First-principles data

Within r2SCAN, an In atom (neighbours O at 2.05, 2.09, 2.16 and 2.21 Å; nearest metal Ga at 3.13 Å; 2.09 Å from the defect) at an O vacancy (charge +1; the missing O was bonded to 1 In, 1 Ga and 1 Zn; nearest metals Ga at 1.9 Å, In at 2.1 Å, Zn at 2.7 Å, Zn at 2.8 Å and Zn at 3.4 Å) in low-density amorphous InGaZnO4 (5.53 g/cm³) (remark: not checked against measurements; a learned potential made the glass; it may ionize in a larger cell; this method's Ga and In couplings were 30 to 70% too small in two measured radicals; the isotropic part lacks core polarization; this form is never the stable one in HSE06) is found to have an isotropic ¹¹⁵In hyperfine coupling of 943 MHz, a principal ¹¹⁵In hyperfine value (smallest in size) of 912 MHz, a principal ¹¹⁵In hyperfine value (middle in size) of 915 MHz and a principal ¹¹⁵In hyperfine value (largest in size) of 1003 MHz.